First-principles data

AlN2RuTi4 (P-6m2, hexagonal), ruthenium-site iridium, 1 in 4
functional: HSE
density of states within about 0.4 eV of the Fermi level: 0.415 states/eV per atom

β-SeO2 (Pmc21), Ir substituting for Se (site 2 of 2), 1 in 8
functional: rVV10
substitution energy: 1.98 eV

arsenic triselenide (C2/m, monoclinic), arsenic-site scandium (6-fold site), 1 in 12
functional: r2SCAN+D3(BJ)
substitution energy: -4.65 eV

Ga2S3 (I41md), Al substituting for Ga, 1 in 16
functional: DD-r2SCANH
calculated widest gap near the Fermi level: 4.548 eV
calculated gap between filled and empty levels: 4.548 eV
experiment: undoped Ga2S3 (Cc): band gap = 3.2 eV